DFT results

Calculations on BaIrPdO₆ (space group P312) (-1.6% isotropic strain within the (0001) plane) with MACE-MPA-0 (machine-learned potential) yield a lowest optical phonon at the zone centre (negative if imaginary) of 82.72 cm⁻¹.